Computed values

adsorbed atomic Cl on Si-terminated, (112)-oriented tetragonal WSi2 predosed with F to a coverage of 9.6 × 10¹⁴ atoms/cm², in-plane cell area 1.24 nm² by rev-vdW-DF2 (remark: the surface itself rearranges; the layer rearranges into a higher form than its reference, and a lower one may exist; may include a further rebuilding of the surface) -> shortest adsorbate-to-substrate Cl–Si bond distance 2.32 Å, shortest adsorbate-to-substrate Cl–W bond distance 2.58 Å